DFT results

We ran HSE06 hybrid DFT on rubidium calcium trichloride (RbCaCl₃) (I4/mcm) and found that its calculated E_gap is 6.63 eV. We ran HSE06 hybrid DFT on Sn_Cu in LaCuO₃ (R-3c) (1/8 substitution) (remark: doubtful: the cells may differ in a second way, such as a distortion that only some of them made, so their differences needn't come from the stated change) and found that its electronic DOS in a window of about ±0.4 eV centered on the Fermi energy is 0.100 states/eV per atom. We ran HISS on the (110) surface of SrLa4Ag5 (P4/mmm) (10.7 Å film) (remark: doubtful: the cells may differ in a second way, such as a distortion that only some of them made, so their differences needn't come from the stated change) and found that its WF is 2.85 eV. When Zr2Ti2Cr3N7 (R3m) is calculated with MACE-MPA-0 (machine-learned potential), the formation energy is -1.14 eV per atom.